First-principles data

Compound & Space group & System & Theory & Calculated band gap [eV] \\
\hline
LaHfRh2 & P4/mmm & - & HSEsol & 0.00 \\
Ca$_{2}$Rh$_{2}$SnSiN$_{2}$ & #11 & - & vdW-DF2 & 0.00 \\
TiF & #166 & 2D form, layer number N = 1 & HISS & 0.00 \\
Pt$_{3}$Te$_{2}$ & #155 & (0001) facet, d$_{slab}$ = 10.6 Å & HSE & 0.00 \\
Sr5S4Se & C2/m & (100) surface, 12.3 Å film & HSE & 1.60 \\
KNaNb2O6 & P4/mmm & - & Hartree-Fock & 11.16 \\
Ti$_{3}$CrRu$_{4}$ & #123 & (110) facet, d$_{slab}$ = 6.4 Å & PBEsol+DMFT & 0.00 \\
WMo2STe4Se & Cm & - & HSE12 & 1.50 \\